Computed values

The (111) surface plane of tetragonal Co2K6O5 in P42/mnm (outermost layer K, subsurface K and 2 K, from the bulk band edges) was studied in r²SCAN+U, where its VBM depth below vacuum equals 2.00 eV.
The (10-10) surface plane of eta-Ni3Ti in P63/mmc (outermost layer 2 Ni, subsurface Ti2Ni2) was studied in r2SCAN, where its electron work function equals 4.92 eV.